Compound; Symmetry; Case; Method; Zero-phonon line for electron capture in charge state +2 [eV]; Reorganization energy for electron capture by the q = +2 defect [eV]; Mean phonon energy ħω for electron capture at q = +2 [meV]; Lower bound on the Huang–Rhys factor S for electron capture in charge state +2; Classical barrier for nonradiative electron capture in the +2 charge state [eV]; Vertical emission energy for radiative electron capture by the +2 state [eV]
ordered Mg0.5Zn0.5Se; P-4m2; Sn replacing Zn, atomically ordered alloy; HSE06; 1.61; 0.57; 26; 22.0; 0.47; 1.04